First-principles data

* Mo(CO)6 on an initially clean (110) surface of In0.5Ga0.5As, undissociated, 0.69 molecules/nm²: r2SCAN+rVV10 (remark: the alloy is an ordered stand-in) closest nonbonded contact between adsorbate O and surface In 2.79 Å, largest Δr(Mo–C) upon adsorption -0.021 Å